Computed values

CaPb2Br6 (R-3m) by HSE -> calculated min. direct gap 3.52 eV, calculated band gap with SOC 2.95 eV, calculated lowest direct bandgap including spin-orbit interaction 2.95 eV
HfAu (P4/nmm) by r²SCAN -> interband imaginary permittivity ε″ at 3 eV 22, interband imaginary permittivity ε″ at 5 eV 7.8
Na2RhCuH6 (P-3m1) by r²SCAN -> ΔH_f -0.3 eV atom⁻¹
Sc4AsS2 (Cmcm) by r²SCAN -> interband imaginary permittivity ε″ at 3 eV 6.2, interband imaginary permittivity ε″ at 5 eV 6.4
LaNi4P2 (P42/mnm) by r²SCAN -> lightness in the CIE L*a*b* color space 75, CIELAB red-green coordinate a* 4, CIELAB b* 9, C*_ab 10
Sc4RuIr (P4/mmm) by r²SCAN -> interband imaginary permittivity ε″ at 0.5 eV 57, interband imaginary permittivity ε″ at 0.75 eV 34, interband imaginary permittivity ε″ at 1 eV 27, interband imaginary permittivity ε″ at 1.25 eV 22, interband imaginary permittivity ε″ at 1.5 eV 24, interband imaginary permittivity ε″ at 2 eV 14
AgZn5Al6 (Cmmm) by r²SCAN -> real part of the dielectric function at 633 nm -21, Im(ε) at 633 nm 20
NdCuSb2 (P4/nmm) by r²SCAN (remark: metallic, and in good metals electrons carry most of the heat) -> Wiedemann–Franz electronic thermal conductivity at 300 K 32 W/(m·K), bulk modulus divided by modulus of rigidity 2.31, speed of longitudinal sound waves 3.87 km/s, transverse speed of sound 2.03 km/s, average acoustic velocity 2.27 km/s, θ_D 234 K, κ_L,min 0.53 W/(m·K)